First-principles data

Sr4TiCoO8 (Cmmm), As substituting for O (next to 1 Co), 1 in 16 by SOGGA (remark: doubtful: the moment doesn't fit the electron count, so bands are partly filled on this k-mesh) => theoretical electronic gap between occupied and empty levels 0.000 eV